Computed values

r²SCAN+rVV10 gives NaGa5S8 in P-4 an incompressibility of 46 GPa. r2SCAN predicts that LaTi3NbN5 in Cmc21 has a formation energy from the elements of -1.54 eV/atom. HSE06 gives BaCu6CdIn6O14 in R-3 a net magnetization of 0.00 μB/atom. r2SCAN predicts that NaTa3N4 in P-3m1 has a formation energy from the elements of -1.06 eV/atom. r²SCAN+rVV10 gives Ti3SnO in Pm-3m an incompressibility of 143 GPa. r2SCAN predicts that pyrochlore indium digermanate has a D_calc of 6.98 g/cc, an E_compound − E_competing phases of -8 meV/atom and a cohesive energy (E_coh) of 4.76 eV/atom. r²SCAN+rVV10 gives zinc titanium nitride in P3m1 a D_calc of 5.58 g/cc, an E_compound − E_competing phases of 27 meV/atom and a cohesive energy (E_coh) of 5.13 eV/atom. r2SCAN gives Sn2Ta2O7 in C2/c a D_calc of 7.08 g/cc, an E_compound − E_competing phases of 29 meV/atom and a cohesive energy (E_coh) of 6.32 eV/atom. Experiment gives Sn2Ta2O7 (sukulaite, Fd-3m) a density of 8.33 g/cm³ (synthetic). PBEsol predicts that CeZr3C2N2 in P21/m has a computed Eg of 0.00 eV. r2SCAN gives Ta48PdSi15 in P1 a modulus of rigidity (G) of 91 GPa and an E of 239 GPa. HSE06 gives Cu2InGaS4 in I-42m a computed minimum direct energy gap of 1.43 eV. HSE06 gives Mg2HfZrO6 in R3 (remark: without LO-TO splitting) a highest phonon wavenumber at q = 0 (without LO–TO splitting) of 675 cm^-1. PBEsol predicts that Mg2Ti2Pt3 in I4/mmm has a D_calc of 10.75 g/cc, an E_compound − E_competing phases of 87 meV/atom and a total density of states (TDOS) at EF of 0.91 per eV per atom. r²SCAN+U+rVV10 predicts that Ni4TiGeRe4Te2O28 in P312 has a site magnetic moment (max.) of 1.72 μB, a Js of 0.00 T and a ferromagnetic stabilization energy relative to the lowest competing magnetic order of -2 meV per magnetic atom. r2SCAN predicts that a (110)-oriented surface of MnNi2Pt3 in P4/mmm has a surface energy of 2.19 J/m2. r²SCAN+rVV10 predicts that ordered Mg0.75Zn0.25O in Pm-3m has a D_calc of 4.49 g/cc, an E_compound − E_competing phases of 17 meV/atom and a cohesive energy (E_coh) of 4.98 eV/atom.